- Li3Ni7TiO11 (P1): r2SCAN largest site-resolved magnetic moment 1.58 μB, magnetic polarization J 0.00 T, energetic preference for ferromagnetism over the lowest-lying alternative ordering -70 meV per magnetic atom
- Cs2Au (Pbcn): r2SCAN (remark: the magnetic order is undecided) largest site-resolved magnetic moment 0.03 μB, magnetic polarization J 0.03 T, absolute DOS spin polarization at EF 31 %
- cubic AgNb3 (#223): r2SCAN+rVV10 (remark: the magnetic order is undecided) largest site-resolved magnetic moment 0.14 μB, magnetic polarization J 0.11 T, absolute DOS spin polarization at EF 9 %, energetic preference for ferromagnetism over the lowest-lying alternative ordering 3 meV per magnetic atom
- orthorhombic MoW2Gd2O12 (#19): HSE06 (remark: the magnetic order is undecided) largest site-resolved magnetic moment 6.87 μB, magnetic polarization J 0.00 T, energetic preference for ferromagnetism over the lowest-lying alternative ordering 0.0 meV per magnetic atom